Computed values

Compound  Symmetry  System  Functional  Remark  ¹¹⁵In nuclear quadrupole coupling constant [MHz]  Spin density integrated over the atom's Voronoi cell [electrons]
indium gallium zinc oxide (InGaZnO$_4$)  P2/m  $\mathrm{O_{i}}$, Ga and Zn ordered in rows, charge +1, spin 1/2, about Cs symmetry, nucleus: In with 6 O at 2.12 to 2.31 Å, 2.31 Å from the atom with the most spin  r2SCAN on HSE06 geometries  the state is in doubt  183  -0.002